First-principles data

With HSE06, we obtain for the (100) surface of Ni5Ge (C2/m) (11.0 Å film) (remark: doubtful: the run may have ended in a false, metastable or unconverged electronic or spin state) a D(E) averaged from about 0.2 eV below to about 0.2 eV above EF of 0.263 states/eV per atom, an electron spin polarization in an energy window around EF of -4.22 % and a maximum spin magnetic moment on a single atom of 0.858 μ_B.
With r2SCAN+rVV10, we obtain for a (10-10)-oriented surface of Sc3RhNi2Sn3 (P-62m, #189) (12.6 Å film) a D(E) averaged from about 0.2 eV below to about 0.2 eV above EF of 0.563 states/eV per atom.